Computed values

HSE06 on r²SCAN+rVV10 geometries gives a freestanding (010)-oriented Hf0.5Zr0.5O2 thin film 6 cation layers thick, cut from the ferroelectric orthorhombic Pca2_1 phase (polar c axis, alternating Hf/Zr planes, 2 × (O → 2 F) per 27 Å² surface cell on each side) (remark: not checked against measurements) an E(parent bulk) − E(monoclinic P21/c bulk) of 66.5 meV per cation.
LDA on r²SCAN+rVV10 geometries gives a freestanding (001)-oriented HfO2 thin film 8 cation layers thick, cut from the ferroelectric orthorhombic Pca2_1 phase (polar c axis, 2 H2O adsorbed on each surface per 26 Å² cell, surfaces labeled by the as-cut polarization) (remark: not checked against measurements) an E(parent bulk) − E(monoclinic P21/c bulk) of 48.6 meV per cation.
r²SCAN on r²SCAN+rVV10 geometries predicts that a free-standing (110) slab of tetragonal (P42/nmc) ZrO2 with 6 cation layers ((a, b, c) = (3.6, 3.6, 5.2) Å for indexing, 2:1 F-for-O exchange on both faces, 2 O replaced per face per 26 Å² cell) (remark: not checked against measurements) has an E(parent bulk) − E(monoclinic P21/c bulk) of 79.8 meV per cation.